triclinic MoO in #2, treated as non-magnetic by r2SCAN meta-GGA → density ρ 7.75 g/cm3, cohesive energy per atom 5.72 eV/atom, Fermi-level density of states 0.297 per eV per atom
cubic Mn3TiTe4 in #215 by r2SCAN meta-GGA → density ρ 4.67 g/cm3, E_hull (compound itself excluded from the hull) 125 meV/atom, cohesive energy per atom 3.47 eV/atom
orthorhombic Hf3Se in #63 by r2SCAN meta-GGA → shear modulus μ 51 GPa, Young's modulus of elasticity 134 GPa
Ti2MnGe in F-43m by r2SCAN meta-GGA → formation enthalpy -0.29 eV/atom
trigonal Y2Mn3P4 in #164 by r2SCAN+rVV10 → magnetization M 0.00 μB per atom
orthorhombic Cu2HgBeO5 in #63 by r2SCAN+rVV10 → largest site-resolved magnetic moment 0.33 μ_B, volume magnetization μ_0M 0.00 T, magnitude of the spin polarization at the Fermi level 0.00 %
HgCdS2 in P-4m2 by r2SCAN+rVV10 → atomic volume 25.3 Å^3/atom
tetragonal Mn2B in I4/mcm, (112) surface by r2SCAN meta-GGA → work function Φ 4.04 eV
orthorhombic BaGa4O7 in #31, treated as non-magnetic by r2SCAN+U → formation enthalpy -2.37 eV/atom
monoclinic Y8Cu4MnFe3O20 in #6 by r2SCAN+U → magnetization M 0.00 μB per atom
cubic TaTcSb in #216 by r2SCAN meta-GGA → density ρ 11.08 g/cm3, cohesive energy per atom 5.64 eV/atom, Fermi-level density of states 1.325 per eV per atom
trigonal Cu2Pd3Te4 in #164 by r2SCAN+rVV10 → formation enthalpy -0.25 eV/atom
triclinic EuTa2S6 in #2 by r2SCAN meta-GGA → atomic volume 23.5 Å^3/atom
monoclinic Cu2HgRuSe4 in #11 by r2SCAN+rVV10 (remark: the magnetic order is undecided) → magnetization M 0.00 μB per atom
NiScRhO5 in P-1 by r2SCAN+U → largest site-resolved magnetic moment 1.15 μ_B, volume magnetization μ_0M 0.00 T, magnitude of the spin polarization at the Fermi level 100 %
tetragonal Y2Sb3 in #129, treated as non-magnetic by r2SCAN+rVV10 → atomic volume 28.3 Å^3/atom
orthorhombic RbPO3 in #63 by r2SCAN meta-GGA → calculated bandgap 4.59 eV
Mn3Pd7 in C2/m by r2SCAN meta-GGA → atomic volume 14.9 Å^3/atom
Ti3Zn2N in P4132 by r2SCAN meta-GGA → density ρ 6.02 g/cm3, E_hull (compound itself excluded from the hull) 48 meV/atom, cohesive energy per atom 4.47 eV/atom, Fermi-level density of states 0.74 per eV per atom
monoclinic Sc2SeS2 in #12 by HSE06 hybrid DFT → calculated smallest direct band-gap energy E_g,dir 1.96 eV
monoclinic Cu3ZrO4 in #12 by r2SCAN meta-GGA → magnetization M 0.00 μB per atom
triclinic Cs10MoAs14O3SI2 in #1, (1-11)-oriented surface by r2SCAN+rVV10 → surface formation energy 0.19 J m⁻²
monoclinic MgBe7S8 in #5 by r2SCAN meta-GGA → incompressibility 91 GPa
tetragonal NbVFeAl5 in #107 by r2SCAN meta-GGA → atomic volume 14.7 Å^3/atom
orthorhombic Cs2Au3 in #71 by r2SCAN meta-GGA → density ρ 8.96 g/cm3, E_hull (compound itself excluded from the hull) -1 meV/atom, cohesive energy per atom 2.67 eV/atom, Fermi-level density of states 0.20 per eV per atom
triclinic Bi2ZrO5 in #2 by r2SCAN+rVV10 → formation enthalpy -2.19 eV/atom
B-Ta2O5 in #15, reaction: anode_Li by the RPA on a reaction (on r2SCAN's orbitals) → average discharge voltage to a 0.05 V cutoff vs. Li metal (RPA) 0.97 V
orthorhombic Ni2Ga2O5 in #17 by r2SCAN+U → formation enthalpy -1.77 eV/atom
monoclinic Li7Mn20O40 in #8 by r2SCAN+U → atomic volume 10.5 Å^3/atom
monoclinic Ta4SnAs5 in #8 by r2SCAN+rVV10 → atomic volume 18.0 Å^3/atom
monoclinic Tl4SnS4 in #12 by r2SCAN+rVV10 → magnetization M 0.00 μB per atom
ScV4Pt5 in P4/m by DFT (PBEsol) → magnetization M 0.00 μB per atom